First-principles data

When LaSiP3 in P21/c (at 300 K) is calculated with r2SCAN meta-GGA, the phonon thermal conductivity in the a direction inside one 100 nm grain is 3.1 W/(m K), the b-axis κ_ph within one 100 nm crystallite is 1.8 W/(m K) and the single-grain lattice thermal conductivity κ_l (c axis, 100 nm grain) is 2.7 W/(m K).

We ran r2SCAN meta-GGA on CsV3O8 in P21/m (at 600 K) and found that its phonon thermal conductivity in the a direction inside one 100 nm grain is 1.4 W/(m K), its b-axis κ_ph within one 100 nm crystallite is 1.4 W/(m K) and its single-grain lattice thermal conductivity κ_l (c axis, 100 nm grain) is 0.54 W/(m K).

When Zr2TiNi4Sb4 (zirconium titanium nickel antimonide) in I-42m (at 600 K) is calculated with r2SCAN meta-GGA, the phonon thermal conductivity in the a direction inside one 100 nm grain is 2.9 W/(m K), the b-axis κ_ph within one 100 nm crystallite is 2.9 W/(m K) and the single-grain lattice thermal conductivity κ_l (c axis, 100 nm grain) is 2.6 W/(m K).

When ZnAl2Se2S2 in C2 (at 300 K) is calculated with r2SCAN meta-GGA, the phonon thermal conductivity in the a direction inside one 100 nm grain is 4.2 W/(m K), the b-axis κ_ph within one 100 nm crystallite is 4.9 W/(m K) and the single-grain lattice thermal conductivity κ_l (c axis, 100 nm grain) is 4.5 W/(m K).

We ran r2SCAN+rVV10 on ordered CuIn0.5Al0.5Te2 in I-4 (at 300 K) and found that its phonon thermal conductivity in the a direction inside one 100 nm grain is 3.7 W/(m K), its b-axis κ_ph within one 100 nm crystallite is 3.7 W/(m K) and its single-grain lattice thermal conductivity κ_l (c axis, 100 nm grain) is 3.0 W/(m K).

When Eu2GeOsO8 in C2 (at 300 K) is calculated with r2SCAN meta-GGA, the phonon thermal conductivity in the a direction inside one 100 nm grain is 3.2 W/(m K), the b-axis κ_ph within one 100 nm crystallite is 2.2 W/(m K) and the single-grain lattice thermal conductivity κ_l (c axis, 100 nm grain) is 3.2 W/(m K).

We ran r2SCAN meta-GGA on melilite-type Gd2Be2GeO7 (at 600 K) and found that its phonon thermal conductivity in the a direction inside one 100 nm grain is 2.4 W/(m K), its b-axis κ_ph within one 100 nm crystallite is 2.4 W/(m K) and its single-grain lattice thermal conductivity κ_l (c axis, 100 nm grain) is 2.2 W/(m K).

We ran r2SCAN+rVV10 on Sr5P8 in C2/m (at 300 K) and found that its phonon thermal conductivity in the a direction inside one 100 nm grain is 1.9 W/(m K), its b-axis κ_ph within one 100 nm crystallite is 1.8 W/(m K) and its single-grain lattice thermal conductivity κ_l (c axis, 100 nm grain) is 2.2 W/(m K).

We ran r2SCAN meta-GGA on In2IrO6 in Pnnm (at 600 K) and found that its phonon thermal conductivity in the a direction inside one 100 nm grain is 1.4 W/(m K), its b-axis κ_ph within one 100 nm crystallite is 2.9 W/(m K) and its single-grain lattice thermal conductivity κ_l (c axis, 100 nm grain) is 2.3 W/(m K).

We ran r2SCAN+U on wolframite-type FeNbO4 (at 300 K) and found that its phonon thermal conductivity in the a direction inside one 100 nm grain is 5.9 W/(m K), its b-axis κ_ph within one 100 nm crystallite is 3.9 W/(m K) and its single-grain lattice thermal conductivity κ_l (c axis, 100 nm grain) is 7.0 W/(m K).

We ran r2SCAN+U on Mg4NiO5 (magnesium nickel oxide) in C2/m (at 600 K) and found that its phonon thermal conductivity in the a direction inside one 100 nm grain is 7.7 W/(m K), its b-axis κ_ph within one 100 nm crystallite is 10 W/(m K) and its single-grain lattice thermal conductivity κ_l (c axis, 100 nm grain) is 7.0 W/(m K).

We ran r2SCAN meta-GGA on orthorhombic ZnAs (at 300 K) and found that its phonon thermal conductivity in the a direction inside one 100 nm grain is 1.8 W/(m K), its b-axis κ_ph within one 100 nm crystallite is 1.9 W/(m K) and its single-grain lattice thermal conductivity κ_l (c axis, 100 nm grain) is 1.9 W/(m K).

We ran r2SCAN meta-GGA on AgAuIn2O4 in P-6m2 (at 600 K) and found that its phonon thermal conductivity in the a direction inside one 100 nm grain is 5.5 W/(m K), its b-axis κ_ph within one 100 nm crystallite is 5.5 W/(m K) and its single-grain lattice thermal conductivity κ_l (c axis, 100 nm grain) is 5.6 W/(m K).

When InSbTe3 in P21/m (at 300 K) is calculated with r2SCAN+rVV10, the phonon thermal conductivity in the a direction inside one 100 nm grain is 1.0 W/(m K), the b-axis κ_ph within one 100 nm crystallite is 1.3 W/(m K) and the single-grain lattice thermal conductivity κ_l (c axis, 100 nm grain) is 0.28 W/(m K).

We ran r2SCAN meta-GGA on monoclinic ZrO2 in P21/c (at 300 K) and found that its phonon thermal conductivity in the a direction inside one 100 nm grain is 7.1 W/(m K), its b-axis κ_ph within one 100 nm crystallite is 8.5 W/(m K) and its single-grain lattice thermal conductivity κ_l (c axis, 100 nm grain) is 6.8 W/(m K).

We ran r2SCAN+U on NiPtF6 in R-3 (at 300 K) and found that its phonon thermal conductivity in the a direction inside one 100 nm grain is 6.8 W/(m K), its b-axis κ_ph within one 100 nm crystallite is 6.8 W/(m K) and its single-grain lattice thermal conductivity κ_l (c axis, 100 nm grain) is 9.2 W/(m K).